compound	symmetry	case	functional	remark	relaxation volume of one S interstitial [Å3]
Rh7B3	P6_3mc	interstitial sulfur	r2SCAN meta-GGA	with one B atom pushed out of its site	15.7